DFT results

crystal & symmetry & system & method & remark & result \\
\hline
the gas-phase dissociation GaCl2(OPh)⁻ → GaCl(OPh)⁻ + Cl & - & - & ωB97M-V//ωB97X-D3(BJ) & not checked against measurements & dissociation energy at 0 K 2.93 eV \\
vapor-phase ligand metathesis of Ga(CH$_{3}$)$_{3}$ with AlI$_{3}$ giving Ga(CH$_{3}$)$_{2}$I and Al(CH$_{3}$)I$_{2}$ & - & - & CCSD(T)//ωB97X-D3(BJ) & not checked against measurements & reaction enthalpy at 298 K -23.8 kJ/mol \\
H-capped germanium (100)-(2×1) surface, one H on each atom of the dimers & - & reaction Ge-H* + BCl3 → Ge-Cl* + BHCl2, in-plane cell area 1.28 nm² & rev-vdW-DF2//r2SCAN+rVV10 & not checked against measurements & reaction energy (from the separated reactants to the adsorbed products) -0.35 eV; reaction energy (from the separated reactants to the separated products) -0.11 eV; desorption energy of the gaseous product 0.24 eV \\
α-quartz SiO$_{2}$ & - & P replacing O, ground-state configuration in each charge state & HSE06 & the spin is unsure; the supercell may bias an open shell's anisotropy; not checked against measurements & change in formation energy at a hydrostatic volume change of -1.5% (charge +1, Fermi level at the valence band top) 64 meV; change in formation energy at a hydrostatic volume change of +1.5% (charge +1, Fermi level at the valence band top) -59 meV; change in formation energy at -2% biaxial strain in the (001) plane (charge +1, Fermi level at the valence band top) 147 meV; change in formation energy at +2% biaxial strain in the (001) plane (charge +1, Fermi level at the valence band top) -125 meV; change in formation energy at -1% strain under uniaxial stress along [100] in the most favourable orientation (charge +1, Fermi level at the valence band top) 7 meV; change in formation energy at +1% strain under uniaxial stress along [100] in the most favourable orientation (charge +1, Fermi level at the valence band top) -69 meV \\
gas-phase dissociative ionization e⁻ + SiI(OMe) → SiI⁺ + OCH3 + 2 e⁻ & - & - & CCSD(T)//ωB97X-D3(BJ) & not checked against measurements & thermochemical threshold energy at 0 K 11.86 eV \\
one Ni adatom on free-standing graphene with an isolated C vacancy at a biaxial tensile strain of 6% & - & - & r2SCAN+rVV10 & this method missed its lab check & binding energy (at its deepest site, against the free atom, positive if bound) 7.18 eV; energy relative to bulk Ni (at its deepest site) -2.33 eV; energy relative to an adatom on the pristine sheet (at its deepest site) -5.28 eV \\
(Al, Ta) co-doped rutile TiO$_{2}$ with 1 Al and 1 Ta on Ti sites in 8 formula units & - & lowest-energy configuration found, (101) film coherently strained to IrO$_{2}$, space group P1, ideal rutile axes & LDA & not checked against measurements; for one orientation of the dopants & lattice constant a 4.599 Å; lattice constant b 4.440 Å; lattice constant c 2.937 Å; volume per formula unit 29.98 Å³; largest deviation of a cell angle from 90° 0.4 degrees \\
a free-standing (011) film of 12 cation layers cut from polar orthorhombic (Pca21) ZrO2 & - & polar axis c, with 1 × (OH⁻ added on the positive face and H⁺ added on the negative face) per 38 Å² cell & r2SCAN on r2SCAN+rVV10 geometries & not checked against measurements; sensitive to the arrangement of H & vacuum level at the polarization's positive face minus that at its negative face 1.26 eV \\
thermal ALD of Al3Ti on Al-terminated Al3Ti(110) from TiI4, then Al(N(CH3)2)3, then H2 & - & doses: 10 Pa for 2 s then 100 Pa for 10 s then 100 Pa for 10 s, with 5 s purges & a mean-field microkinetic model on optB88-vdW//rev-vdW-DF2 (worse than guessing on published processes) & this model missed its lab check; saturation is unsure, as dense layers rebuild the surface; no growth of Al3Ti, with solid TiC favoured; that may be false, as this functional puts deposition too far uphill; not yet steady & net Al growth per cycle (100 °C) -0.0050 atoms/nm²; net Ti growth per cycle (100 °C) 0.012 atoms/nm² \\
gaseous SnH2(OH2) & - & name: aquadihydridotin & r2SCAN-D4//ωB97X-D3(BJ) & not checked against measurements & vertical ionization energy 8.14 eV; adiabatic ionization energy (the cation is in loosely held pieces) 7.17 eV; vertical electron affinity 0.32 eV; adiabatic electron affinity (the anion is in loosely held pieces) 1.23 eV; anion vertical detachment energy (the anion is in loosely held pieces) 1.74 eV \\
the gas-phase reaction CH3C(CH2)NC(CH3)NCCH2 → CH3C(CH2)NCCH2 + CH2CNH & - & - & optB88-vdW//PBE0-D3(BJ) & the same calculation in ωB97M-V missed its lab check on main-group barriers & activation enthalpy at 298 K (one step) 204.8 kJ/mol \\
single Mo adatom on Mg-substituted Ta(110) (Mg in 1/4 of the top layer) & - & - & transition-state theory on PBEsol with r2SCAN+rVV10's prefactor & not checked against measurements; a lower route may have been missed; the adatom is metastable, as it's lower once it enters or rearranges the surface; the added element's arrangement is assumed; the prefactor is assumed, and may be tenfold off & rate per path of exchange with a surface atom (25 °C) 3.7e-07 s⁻¹; rate per path of exchange with a surface atom (100 °C) 0.0029 s⁻¹; rate per path of exchange with a surface atom (250 °C) 79 s⁻¹; rate per path of exchange with a surface atom (400 °C) 23000 s⁻¹ \\
InGaZnO$_{4}$ (amorphous, low density, 4.75 g/cm³) & - & O atom (bonded to 2 Ga and 1 Zn; 3.22 Å from the defect) at interstitial H (charge +1; as a hydroxyl; nearest metals In at 2.6 Å, In at 2.6 Å, Zn at 3.7 Å, Zn at 3.7 Å and Zn at 3.8 Å) & HSE06 on r2SCAN geometries & such values missed their lab check; a learned potential made the glass & quadrupole coupling C_Q of ¹⁷O -4.94 MHz \\
Zr$_{4}$Al$_{3}$ & #191 & Al monovacancy & RPBE + dilute-defect thermodynamics with r2SCAN vibrations & the same calculation in r2SCAN missed its lab check on diffusion in compounds & log10 of the equilibrium concentration per lattice site at 400 °C (stoichiometric crystal) -14.1; log10 of the equilibrium concentration per lattice site at 400 °C (0.2 at.% excess Al) -18.0; log10 of the equilibrium concentration per lattice site at 400 °C (0.2 at.% excess Zr) -10.1 \\
ScAg$_{2}$ & #139 & after r2SCAN structural relaxation & HSE06 & - & ballistic conductance per area (across the (001) plane) 0.392 ×10¹⁵ S/m²; ballistic conductance per area (across the (100) plane) 0.432 ×10¹⁵ S/m²; ballistic conductance per area (across the (110) plane) 0.483 ×10¹⁵ S/m²; ballistic conductance per area (across the (101) plane) 0.444 ×10¹⁵ S/m²; ballistic conductance per area (across the (111) plane) 0.472 ×10¹⁵ S/m² \\
bare Cu(111) & - & RuO4 adsorbed on a full inhibitor layer of 2,2,6,6-tetramethyl-3,5-heptanedione (enol) (bound by Hthd → C11H19O2* + ½ H2; 1.3 per nm²), 1.48 nm² cell & rev-vdW-DF2//r2SCAN+rVV10 & not checked against measurements; the inhibitors move aside, over an unknown barrier & molecular adsorption energy (negative if bound) -2.99 eV \\
aqueous [TiO(C$_{2}$H$_{6}$O$_{7}$P$_{2}$)(H$_{2}$O)$_{3}$] complex & - & distorted octahedral, singlet, ligand bound by 2 phosphoryl O, protonated at alcohol O and phosphoryl O ×2; ligand, in any protonation state: 1-hydroxyethane-1,1-diphosphonate & B3LYP-D4/C-PCM with no outer waters & - & O-H bond length of the most positive H 0.971 Å; zero-point energy 489.9 kJ/mol; coordination number of Ti 6 \\
Ru(acac)2(CO) adsorbed on Ru/Si-terminated CsCl-type RuSi(110) & - & acac: acetylacetonate & rev-vdW-DF2 & - & shortest bond from adsorbate Ru to surface Si 2.46 Å; shortest bond from adsorbate Ru to surface Ru 2.88 Å; shortest bond from adsorbate C to surface Ru 2.15 Å; longest C-C bond length within the adsorbate 1.51 Å; longest Ru-O bond length within the adsorbate 2.11 Å; longest C-O bond length within the adsorbate 1.29 Å \\
amorphous In-Ga-Zn-O (In:Ga:Zn = 3:1:1) & - & O atom (bonded to 3 In at 2.03 to 2.11 Å), quenched sample no. 3, free of defects & r2SCAN & such values missed their lab check; a learned potential made the glass & quadrupole coupling C_Q of ¹⁷O 5.03 MHz; field-gradient asymmetry η 0.16 \\
Al(C$_{2}$H$_{5}$)$_{2}$ on the Al/Ir-terminated (110) surface of IrAl & - & - & RPBE//rev-vdW-DF2 & the same calculation in rev-vdW-DF2 missed its lab check & formation energy (against Al(s), CH4(g) and H2(g)) 2.18 eV \\
the gas-phase dissociation CoCp(OH2) → CoCp + H2O & - & - & B2GP-PLYP-D3(BJ)//ωB97X-D3(BJ) & not checked against measurements & bond dissociation energy at 0 K 0.86 eV \\
gaseous RuS2 & - & name: ruthenium disulfide & ωB97M-V//ωB97X-D3(BJ) & not checked against measurements; unsure, as CCSD(T) disagrees; a ground state's spin is unsure; spin-contaminated & adiabatic ionization energy (the cation is rearranged) 7.36 eV \\
the reaction CH3CNCH3* → CH3NCCH2* + H* on Al-terminated RuAl(100) & - & - & rev-vdW-DF2 & - & C-H distance in the transition state (breaking bond) 1.73 Å; magnitude of the transition state's imaginary frequency (rigid slab) 943 cm-1; net Bader charge on the adsorbate in the transition state -1.68 e; zero-point correction to the forward barrier -0.19 eV \\
isolated neutral He–Ag diatomic system & - & lowest state found, referenced to the free atoms & scalar-relativistic Hartree-Fock & not checked against measurements & interaction energy (2.2 Å apart) 0.385 eV; interaction energy (2.4 Å apart) 0.249 eV; interaction energy (2.6 Å apart) 0.163 eV; interaction energy (2.8 Å apart) 0.107 eV \\
amorphous Si$_{3}$N$_{4}$ with surface densities of 4.3 NH$_{2}$ and 4.3 NH per nm² & - & reaction N-H* + Ru(C6H6)(chd) → N-Ru(chd)(C6H6·H)* (Ru(C6H6)(chd) = (benzene)(1,3-cyclohexadiene)ruthenium), in-plane cell area 1.16 nm² & HSE06-D3(BJ)//r2SCAN+rVV10 & r2SCAN+rVV10 missed its lab check on barriers; a lower path may exist; its edge-sharing tetrahedra may be unusually reactive; one patch of a glass that a learned potential made; the slab has a lower form & activation barrier (from the adsorbed state) 2.00 eV; transition-state energy (relative to the separated reactants) 0.97 eV \\
an extra Mg atom in hydrogenated amorphous silicon carbonitride (SiCN:H) with 39% H & - & charge 0, mean over cells' lowest sites & DD-PBE0 on r2SCAN geometries & not checked against measurements; the glass is a bond-switching model & solution energy (against a free Mg atom) -1.49 eV \\
SiH3SiHSiH3 adsorbed on Co/Si-terminated CoSi(100) & - & - & rev-vdW-DF2 & - & shortest bond from adsorbate Si to surface Co 2.29 Å; shortest bond from adsorbate Si to surface Si 2.78 Å; shortest bond from adsorbate H to surface Co 1.54 Å; longest Si-H bond length within the adsorbate 1.87 Å; longest Si-Si bond length within the adsorbate 2.43 Å \\
an O vacancy in amorphous In-Ga oxide (In:Ga = 2:1) & - & 180-atom sample no. 6 & HISS & a learned potential made the glass; not checked against measurements; the highest saddle's energy is only estimated; corrected for the glass's own relaxation & long-range migration barrier from the deepest site (charge +2) 1.80 eV \\
step Al(acac)I2_ads → AlI$_{2}$_ads + acac_ads on the Al/Ni-terminated NiAl(110) slab & - & acac: acetylacetonate & rev-vdW-DF2 & this method puts whole depositions too far uphill & reaction energy (each species adsorbed separately) 0.25 eV \\
neutral aqueous hydrolysis of InCl$_{2}$(H$_{2}$O)–AsH$_{2}$ (a cluster mimicking InAs) at the In–As bond & - & model with 3 extra explicit waters, bond hydrolysis in pure water & ωB97M-V/SMD//B3LYP-D4 & this method missed its lab check; includes the metal's uptake of water; the metal may hold too few waters & Gibbs energy of the reactant complex relative to the separated reactants (25 °C) 6.6 kJ/mol; Gibbs energy of the first transition state relative to the separated reactants (H transfer, 25 °C) 92.2 kJ/mol; Gibbs energy of the intermediate relative to the separated reactants (with the bond whole and no new group other than water on the metal, 25 °C) 41.7 kJ/mol; Gibbs energy of the second transition state relative to the separated reactants (In-As breaks, 25 °C) 50.5 kJ/mol; Gibbs energy of the product complex relative to the separated reactants (25 °C) 45.6 kJ/mol \\
gas-phase reaction Ta(NEt2)5 + NH3 → Ta(NH2)(NEt2)4 + HNEt2 & - & - & transition-state theory on PBE0-D3(BJ) & not checked against measurements; the barrier from the reactants' complex may be much higher & log10 of the rate per molecule in s⁻¹ under 100 Pa of the co-reactant (200 °C) -2.4; log10 of the rate per molecule in s⁻¹ under 100 Pa of the co-reactant (300 °C) -1.7; log10 of the rate per molecule in s⁻¹ under 100 Pa of the co-reactant (400 °C) -1.1 \\
4H-SiC & - & K interstitial, lowest-energy structure on the migration pathway & HSE06 & depends on the cell's size; not checked against measurements & relaxation volume (charge +1, Fermi level at the valence band top) 19.6 Å³; relaxation volume (charge +1, Fermi level at the conduction band bottom) 19.9 Å³ \\